1. Co6NiSi7 [C2/m, No. 12], neutral cobalt vacancy (site 1 of 3), supercell of 28 atoms: HISS average DOS within approximately ±0.4 eV of the Fermi level 0.125 states/eV per atom, spin polarization ratio near the Fermi energy 15.11 %, total spin moment m_s of the cell 9.066 μB, largest on-site spin moment 1.243 μB
2. Fe2IrRh6 [C2/m, No. 12]: LDA average DOS within approximately ±0.2 eV of the Fermi level 1.278 states/eV per atom, spin polarization ratio near the Fermi energy 20.65 %, largest on-site spin moment 2.701 μB
3. Ce2NiGa10 [I4/mmm, No. 139], neutral interstitial gallium, 26-atom cell, μ_i = μ_i(pure element): PET-OMat-S (machine-learned potential) E_f 1.89 eV
4. IrNi7 [Fm-3m], In substituting for Ir, 1 in 4: r2SCAN unit-cell parameter a 7.121 Å, doped-site bond distance d_avg, averaged over the 12 nearest neighbours 2.562 Å, relative change in volume per atom 1.384 %